Computed values

## galena (PbS) (Fm-3m), arsenic in an interstitial position (As_{i})
HSE06 results
nearest-neighbour distance dNN of As (neighbour: S), charge +1: 2.48 Å
nearest-neighbour distance dNN of As (neighbour: S), charge -1: 2.19 Å